DFT results

Compound  Symmetry  System  Functional  Distance from Co to As (the 4 nearest As) [Å]  Stretching force constant between Co and As (the 4 nearest As) [eV/Å²]
zinc-blende AlAs  F-43m  Co on Al's site, charge -1, 3 unpaired electrons  r2SCAN meta-GGA  2.41  5.1